Computed values

At the DFT (PBEsol) level, AgCu2Al [P4/mmm] (remark: without LO-TO splitting) shows a highest Γ-point phonon frequency of 267 cm-1.
According to vdW-DF-cx, Ag2GeTe4Zn [I-4] (remark: without LO-TO splitting) has a highest Γ-point phonon frequency of 216 cm-1.
At the MACE-MPA-0 (machine-learned potential) level, Cd2Hg2Mg2S5Te [C2] (uniaxially strained by -1.5% along [010]) (remark: without LO-TO splitting) shows a highest Γ-point phonon frequency of 304 cm-1.
According to hybrid DFT (HSE06), ordered GaSb0.5As0.5 [I-42d] (remark: without LO-TO splitting) has a highest Γ-point phonon frequency of 257 cm-1.
At the SevenNet-l3i5 (machine-learned potential) level, Ba2GaSn [Amm2] (remark: without LO-TO splitting) shows a highest Γ-point phonon frequency of 123 cm-1.
According to DFT (r2SCAN), Ag3Al [Imm2] (remark: without LO-TO splitting) has a highest Γ-point phonon frequency of 236 cm-1.
At the DFT (r2SCAN) level, TaFePtPd [I-4m2] (remark: without LO-TO splitting) shows a highest Γ-point phonon frequency of 187 cm-1.
At the DFT (r2SCAN) level, Ba2Mg2S3Se [Pmm2] (uniaxially strained by -1% along [001]) (remark: without LO-TO splitting) shows a highest Γ-point phonon frequency of 339 cm-1.